{"formula": "2H-zinc sulphide", "case": "(10-10) face, 10.0 Å thick", "xc": "HSE06@PBE", "ionization potential (IP) [eV]": 6.84, "lab value": "ZnS (phase not stated): ionisation energy 7.5 eV"}
{"formula": "ordered W0.5Mo0.5Te2", "sg": "Cm, No. 8", "case": "ultrathin sheet, 1L", "xc": "r2SCAN+D3(BJ)", "ionization potential (IP) [eV]": 4.93}
{"formula": "ScAlO3", "sg": "R3c", "case": "(11-20) surface, 5.1 Å film", "xc": "DFT-PBE", "ionization potential (IP) [eV]": 6.40}
{"formula": "disilicon dinitride oxide", "sg": "Cmc2_1, No. 36", "case": "(010) face, 11.0 Å thick", "xc": "DFT-PBEsol", "ionization potential (IP) [eV]": 6.62}
{"formula": "SnGeO4", "sg": "I-4m2", "case": "(100) surface, 5.8 Å film", "xc": "DFT (r2SCAN)", "ionization potential (IP) [eV]": 6.60}
{"formula": "SrMgSe2", "sg": "P4/mmm, No. 123", "case": "(110) face, 14.8 Å thick", "xc": "revTPSS", "ionization potential (IP) [eV]": 4.45}
{"formula": "Ga2PSb", "sg": "Pmn21", "case": "(110) surface, 10.7 Å film", "xc": "DFT (LDA)", "ionization potential (IP) [eV]": 4.97}
{"formula": "InAl2AsSb2", "sg": "P3m1", "case": "(11-20) surface, 8.7 Å film", "xc": "WC", "ionization potential (IP) [eV]": 4.91}
{"formula": "ordered Ga0.2Al0.8P", "sg": "R3m, No. 160", "case": "(11-20) face, 3.9 Å thick", "xc": "PBEsol+D3", "ionization potential (IP) [eV]": 5.78}
{"formula": "R8 germanium", "case": "(11-20) face, 17.5 Å film with H-terminated surfaces", "xc": "DFT (r2SCAN)", "ionization potential (IP) [eV]": 4.34}
{"formula": "ordered Ga0.5Al0.5P", "sg": "P3m1, No. 156", "case": "(11-20) face, 7.7 Å thick", "xc": "HSE06@PBE", "ionization potential (IP) [eV]": 6.15}
{"formula": "Cd2Zn3Se4Te", "sg": "Imm2, No. 44", "case": "(100) face, 8.5 Å thick", "xc": "DFT-PBE", "ionization potential (IP) [eV]": 5.51}
{"formula": "GaAl2P2As", "sg": "Imm2, No. 44", "case": "(010) face, 17.8 Å thick", "xc": "DFT-PBE", "ionization potential (IP) [eV]": 5.31}
{"formula": "ThTe2I2", "sg": "C2/m, No. 12", "case": "ultrathin sheet, 2-layer", "xc": "hybrid DFT (HSE06)", "ionization potential (IP) [eV]": 5.90}
{"formula": "zinc-blende magnesium selenide", "sg": "F-43m, No. 216", "case": "(110) face, 8.4 Å thick", "xc": "HSE06@PBE", "ionization potential (IP) [eV]": 6.95}
{"formula": "SnSiO4", "sg": "Pmn21", "case": "(100) surface, 8.9 Å film", "xc": "DFT-PBE", "ionization potential (IP) [eV]": 6.13}
{"formula": "Ga2AlNAs2", "sg": "Imm2, No. 44", "case": "(010) face, 3.8 Å thick", "xc": "optB88-vdW", "ionization potential (IP) [eV]": 4.58}
{"formula": "In6Se5S", "sg": "Cm, No. 8", "case": "ultrathin sheet, 2-layer", "xc": "vdW-DF-cx", "remark": "doubtful", "ionization potential (IP) [eV]": 5.77}
{"formula": "α-gallium(III) nitride", "case": "(10-10) face, 11.0 Å thick", "xc": "optB86b-vdW", "ionization potential (IP) [eV]": 5.87, "lab value": "GaN (P63mc): ionisation energy 7.5 eV (p-type; sum of electron affinity and band gap)"}
{"formula": "InBiGaAlSb4", "sg": "I-4", "case": "(100) surface, 12.8 Å film", "xc": "HSE03", "ionization potential (IP) [eV]": 5.18}
{"formula": "tantala", "sg": "Pmmn, No. 59", "case": "(010) face, 19.5 Å thick", "xc": "DFT-PBE", "ionization potential (IP) [eV]": 5.32}
{"formula": "tetragonal BiOI", "sg": "P4/nmm", "case": "sheet, 3 layers", "xc": "PBE+D3(BJ)", "ionization potential (IP) [eV]": 6.28}
{"formula": "BiSbSe2Te", "sg": "C2/m, No. 12", "case": "ultrathin sheet, 1L", "xc": "vdW-DF-cx", "ionization potential (IP) [eV]": 5.74}
{"formula": "CsMoFeP2", "sg": "I-4m2", "case": "(100) surface, 3.9 Å film", "xc": "DFT-PBE", "remark": "doubtful", "ionization potential (IP) [eV]": 3.74}
{"formula": "silicon dioxide", "case": "(0001)-cut slab, roughly 13 angstroms thick", "xc": "r2SCAN+rVV10", "ionization potential (IP) [eV]": 8.73}
{"formula": "GeSi2N4", "sg": "P2_1/m, No. 11", "case": "(010) face, 5.9 Å thick", "xc": "revPBE", "ionization potential (IP) [eV]": 6.05}
{"formula": "AgTlTe", "sg": "Pnma, No. 62", "case": "(010) face, 9.9 Å thick", "xc": "DFT-PBE", "remark": "doubtful: the cells may differ in a second way, such as a distortion that only some of them made, so their differences needn't come from the stated change", "ionization potential (IP) [eV]": 4.73}
{"formula": "ordered Cd0.5Hg0.5Br2", "sg": "C2/m, No. 12", "case": "ultrathin sheet, 1L", "xc": "PBE+D3(BJ)", "ionization potential (IP) [eV]": 6.98}
{"formula": "BaLi2GeS4", "sg": "I-42m, No. 121", "case": "(100) face, 10.0 Å thick", "xc": "r2SCAN+D3(BJ)", "ionization potential (IP) [eV]": 6.36}
{"formula": "CsCl-type potassium iodide", "case": "(110) face, 12.3 Å thick", "xc": "DFT-PBE", "ionization potential (IP) [eV]": 5.04, "lab value": "KI (Fm-3m): ionisation energy 7 eV (approximate intrinsic photoelectric threshold, photoemission threshold)"}
{"formula": "ZrSn2Se3S3", "case": "ultrathin sheet", "xc": "DFT-PBE", "remark": "doubtful", "ionization potential (IP) [eV]": 6.18}
{"formula": "InAl2Sb3", "sg": "P3m1, No. 156", "case": "(11-20) face, 4.4 Å thick", "xc": "PW91", "ionization potential (IP) [eV]": 4.89}